| Crystal | Case | Theory | Remark | Quadrupole coupling C_Q of ⁷¹Ga [MHz] | Field-gradient asymmetry η |
|---|---|---|---|---|---|
| low-density amorphous structure of InGaZnO4 at 5.24 grams per cubic centimetre | Ga atom (neighbours O at 1.83, 1.88 and 1.91 Å; H at 1.58 Å; nearest metal Zn at 2.70 Å; 1.55 Å from the defect) at an O vacancy holding one H (charge +1; as H on metal; the missing O was bonded to 1 In, 1 Ga and 1 Zn; nearest metals Ga at 1.5 Å, Zn at 2.4 Å, In at 3.3 Å, Zn at 3.4 Å and Zn at 3.4 Å) | LAK on r²SCAN geometries | such values missed their lab check; a learned potential made the glass; the sign means little, as η is near 1 | 21.0 | 0.94 |